Computed values

formula  symmetry  theory  formation energy [eV/atom]  experiment
orthorhombic CsCaAlTe₃  Cmcm, #63  r2SCAN+rVV10  -1.28  -
orthorhombic In₁₈WN₂₀  Pmn2₁, #31  r²SCAN  -0.10  -
hexagonal Pt₄Sn₅  P6₃/mmc, #194  r²SCAN  -0.54  -
monoclinic Co₃NiPt₅  C2, #5  r²SCAN  -0.10  -
CdZrO3  Pnma  r²SCAN  -2.71  -
Ni4ZnGa3  Cmmm  r²SCAN  -0.35  -
rhombohedral YPaO₄  R-3m, #166  r²SCAN  -3.93  -
InGa2AlO6  C2/c  r2SCAN+rVV10  -2.35  -
tetragonal LaMnBi₂  P4/nmm, #129  r²SCAN  -0.64  -
triclinic VO₂(OH)  P-1, #2  r2SCAN+U+rVV10  -1.86  -
alpha-PbBiVO₅  -  r²SCAN  -1.94  -
monoclinic MnCo₅Pt₄  C2, #5  r²SCAN  -0.19  -
orthorhombic BaSrMg₂Ta₂N₆  Amm2, #38  r²SCAN  -1.32  -
zinc blende InN  -  HSE  0.09  InN (P63mc): formation enthalpy -17 kJ/mol
rhombohedral AgSbSe₂  R-3m, #166  r2SCAN+rVV10  -0.22  AgSbSe2 (Fm-3m): formation enthalpy -91 kJ/mol (298 K, EMF)
Ta2MnSi6  Immm  r²SCAN  -0.28  -